DFT results

tetragonal Sn₈CdMgTe₁₀ [P4/m] / SOGGA / CdSn₄Te₅–MgSn₄Te₅ mixing energy (I4/m endmembers as reference): 0.363 meV/atom
hexagonal AlTi₄SiC₂ [P6̄m2] / DFT (r2SCAN) / E_form: -0.86 eV atom⁻¹
monoclinic CoMn₂S₃O₃ [Cm] / hybrid DFT (HSE06) / magnetic moment: 0.57 μB/atom
Ag8Al3 [C2/m], (100) surface, 8.8 Å film / DFT (PBEsol) / D(E) averaged from about 0.2 eV below to about 0.2 eV above EF: 0.347 states/eV per atom
monoclinic AgMoCa₂O₆ [C2/m] / DFT (PBEsol) / volume: 12.8 A^3/atom
orthorhombic GaKH₂(001) surface [Cmcm], 18.0 Å thick film / DFT (LDA) / ionisation energy: 2.54 eV
In8N5As3 [P3m1] / DFT (PBEsol) / D(E) averaged from about 0.4 eV below to about 0.4 eV above EF: 0.116 states/eV per atom
monoclinic InTlNa₂S₄ [P2/m], substitutional Se impurity at the S site (SeS) (next to 2 In, 3 Na and 1 Tl), substitution level 1/16 / hybrid DFT (HSE06) / calculated largest eigenvalue gap in the neighborhood of the Fermi level: 1.553 eV / calculated gap between the highest occupied and lowest unoccupied levels: 1.553 eV
scheelite WCaO₄(101) surface, 14.2 Å thick film / PET-OMAD-S (machine-learned potential) / surface formation energy: 0.61 J m-2
LaYO3 [P-6m2], neutral La vacancy, 30-atom cell / DFT (r2SCAN) / average outward relaxation of the first-neighbor shell around the defect: 0.154 Å / maximum atomic displacement in the host lattice: 0.499 Å
PbGe2Br6 [C2/m], sheet, 3 layers / rVV10 / cleaving energy: 0.25 J m-2
La4Ni3O8 [I4/mmm] / PBEsol+DMFT / maximum dynamically screened moment of a d shell in the paramagnetic state: 0.469 μB / largest instantaneous d-electron local moment: 1.054 μB
tetragonal La₅Ca(110) surface [P4/mmm], 10.3 Å thick film / hybrid DFT (HSE06) (remark: doubtful: it includes the strain energy of another functional's geometry) / surface formation energy: 0.69 J m-2
ZnSn2 [Fm-3m], neutral H interstitial, 24-atom cell, Sn-rich / vdW-DF-cx (remark: doubtful: it includes the strain energy of another functional's geometry) / formation energy: 1.00 eV
orthorhombic VWO₄(010) surface [Pbcn], 16.6 Å thick film / DFT (PBEsol) (remark: not the ground state) / D(E) averaged from about 0.2 eV below to about 0.2 eV above EF: 0.448 states/eV per atom / electron spin polarization in an energy window around EF: 33.27 % / maximum site-projected spin moment: 1.794 μB
cubic Ni₇Cr [Fm3̄m] / DFT (PBEsol) / D(E) averaged from about 0.4 eV below to about 0.4 eV above EF: 1.562 states/eV per atom / electron spin polarization in an energy window around EF: -7.23 % / maximum site-projected spin moment: 1.885 μB